DFT results

According to DFT (r2SCAN), lead(II) tungstate (PbWO4) (I41/amd, no. 141) has a Debye characteristic temperature from elastic data of 203.0 K.

At the PBEsol+DMFT level, Heusler FeCo2Ge (Fm-3m) (-3% biaxial strain in the (110) plane, other dimensions held) shows a max. long-lived d moment (PM state) of 2.485 μB and a max. d-shell μ_inst of 2.694 μB.

At the MS-B86bl level, S3Se7Sn3W2 (P3m1, no. 156) shows an electronic density of states near the Fermi level (within about 0.4 eV) of 0.264 states/eV per atom.

According to hybrid DFT (HSE06), Cl6Cs2IrNa (Fm-3m, no. 225) has a theoretical minimum direct band gap of 3.124 eV and a harmonic mean of the directional hole effective masses of 2.989 m₀.

According to HSEsol, CCrHf4N4 (I4mm, no. 107) has a theoretical VBM–CBM gap of 0.0 eV.

According to PET-OMat-S (machine-learned potential), Al3La2Zn5 (P-4m2, no. 115) has a formation energy from the elements of -0.4 eV per atom.

According to DFT (r2SCAN), AlHg2LiSe4 (I-4, no. 82) has a B_0 of 44 GPa.

At the HSE12s level, BaCu2O4 (I41/a, no. 88) shows a theoretical VBM–CBM gap of 2.3 eV.

At the PET-OMat-S (machine-learned potential) level, C2Cr3HfN2 (C2/m, no. 12) shows an atomic volume of 10 Å3/atom.

At the SevenNet-0 (machine-learned potential) level, Al4GeRu6Si (C2/m, no. 12) (+1% [100] uniaxial strain) shows an atomic volume of 13 Å3/atom.

According to vdW-DF3-opt1, Hf8W (I4/mmm, no. 139) has an atomic volume of 21 Å3/atom.

According to SevenNet-0 (machine-learned potential), Zn5S3Se2 (Cm) has an atomic volume of 22 Å3/atom.